DFT results

## CsCaClBr2 [Cmcm]
DFT (PBEsol) results
electron band mass: 0.69 m_0

## Mg2Hg3SeSTe3 [C2221], lattice fixed to that of Mg2Cd3SeSTe3
r²SCAN+D4 results
electron band mass: 0.09 m_0